Simulation summary

Formula & Case & Functional & Remark & Result \\
\hline
SiOCH, modeled as methylated amorphous SiO₂ with 2.8 Si-CH₃ and 1.4 OH per nm² & inhibitor layer of aniline (bound by aniline → C6H6N* + H*, opening a bond of the surface), supercell area of 1.45 nm² & HSE06-D3(BJ)//r2SCAN+rVV10 & r2SCAN+rVV10 missed its lab check on layers' densities and losses; one patch of a glass that a learned potential made; sensitive to the site; the slab may have a lower form; this layer may not form & saturation uptake per unit area, until sites run out or further molecules gain over 0.8 eV less than the first 3.4 molecules per nm² \\
bare TiN(100) & inhibitor layer of methoxytrimethylsilane (bound by SiMe3(OMe) → SiC4H11O* + ½ H2), 1.78 nm² cell & RPBE//r2SCAN+rVV10 & r2SCAN+rVV10 missed its lab check on layers' densities and losses; its electronic state is in doubt; this layer may not form & saturation uptake per unit area, until sites run out or further molecules gain over 0.5 eV less than the first 2.2 molecules per nm² \\